{"formula": "Ni(NO3)2", "sg": "P21/c", "case": "(010) surface", "xc": "r²SCAN+U+rVV10", "specific surface energy [J/m^2]": 0.39}
{"formula": "GeSb₂Se₄", "sg": "R3m", "xc": "r²SCAN+D4", "atomic volume [A^3/atom]": 26.1}
{"formula": "AgCuMgSiTe₃Se", "sg": "Pc", "xc": "r²SCAN+rVV10", "theoretical density [g/cc]": 5.18, "formation energy with respect to competing phases [meV atom⁻¹]": 59, "cohesive energy of the solid [eV atom⁻¹]": 3.40}
{"formula": "Li₄Bi₃SbSe₈", "sg": "P3m1", "xc": "r²SCAN+rVV10", "net magnetization [μ_B/atom]": 0.00}
{"formula": "Ba4SrH4(CN2)3", "sg": "C2/m", "xc": "r2SCAN meta-GGA", "E_f [eV atom⁻¹]": -0.82}
{"formula": "Ga3W2S7", "sg": "P-6", "case": "(0001) surface, against: water", "xc": "band alignment (HSE06, as a correction to r²SCAN+rVV10)", "energy difference E_C − E(H⁺/H₂) at pH 7 (HSE06, vacuum scale) [eV]": 0.32, "HSE06 driving force for water oxidation at pH 7 [eV]": 0.44, "HSE06 limiting driving force for water splitting at pH 7 on the most stable surface [eV]": 0.32}
{"formula": "Cs3CaSn2Br9", "sg": "Pnma", "case": "(120) surface", "xc": "r²SCAN+rVV10", "specific surface energy [J/m^2]": 0.26}
{"formula": "TiO₂", "sg": "C2/m", "case": "(111̄)-oriented surface, on: cation", "xc": "r²SCAN+U", "energy change upon H₂O adsorption on a metal or metalloid ion [eV]": -0.92, "energy change upon NH₃ adsorption on a metal or metalloid ion [eV]": -1.21, "relative energy of adsorption ΔE_ad(H₂O) − ΔE_ad(NH₃) at a surface metal or metalloid ion [eV]": 0.28}